DFT results

Q: What does r2SCAN give for Sn1 Ta1 V2 (Cmcm) (ε_biax = -1.5% in the (001) plane)?
A: The DOS near EF (about ±0.2 eV) is 0.800 states/eV per atom, the strain energy Es is 7.401 meV/atom and the mean biaxial stress (tension positive) is -4.797 GPa.

Task: estimate the PET-OMat-S (machine-learned potential) result for BeZn4Se3Te2 (Imm2) (remark: without LO-TO splitting).
Answer: highest-frequency Γ mode without LO–TO splitting 470 cm^-1

Q: What does r2SCAN give for As1 Be2 Na2 Sb1 (P6̄m2) (m/n superlattice, m = 1, n = 1)?
A: The formation energy per atom is -0.38 eV atom⁻¹.

Task: estimate the HSE06 result for Ga1 Sb1 Sn1 (P3̄m1) (ε_[11̄00] = +3%, uniaxial).
Answer: average volume per atom 31.9 Å³ per atom